Computed values

[PBEsol] ZrTi2CrN4 [I4/mmm], neutral Zr vacancy (VZr), 32-atom simulation cell: DOS near EF (about ±0.4 eV) = 0.373 states/eV per atom, DOS spin polarization near EF = 6.70 %, max. atomic spin moment ms = 2.117 μ_B
[r2SCAN] ScNi2Ge3 [Fmmm]: a-axis lattice constant = 5.572 Å, b = 5.573 Å, cell length c = 23.91 Å
[LDA] CuRbTe3 [C2/c] (remark: doubtful): DOS near EF (about ±0.2 eV) = 0.303 states/eV per atom
[mBEEF] Ga3In3SeTe5 [Cm], 2D slab, layer number N = 1 (remark: doubtful): electron affinity (EA) = 3.8 eV